| crystal | case | theory | remark | Bader charge of the reacting Ti atom at the transition state [e] | Bader charge of the reacting Ru atom at the transition state [e] | Bader charge of the reacting C atom at the transition state [e] |
|---|---|---|---|---|---|---|
| TiN(100) (clean surface) | reaction Ru(dmbd)(CO)3 → Ru(dmbd)(CO)2* + CO* (Ru(dmbd)(CO)3 = tricarbonyl(2,3-dimethylbutadiene)ruthenium) at a full inhibitor layer of trimethoxy(propyl)silane (bound by Si(nPr)(OMe)3 → SiC5H13O2* + CH3O*; 1.7 per nm²), A = 1.78 nm² per cell | r2SCAN+rVV10 | an unconfirmed saddle | 1.84 | 0.74 | 1.04 |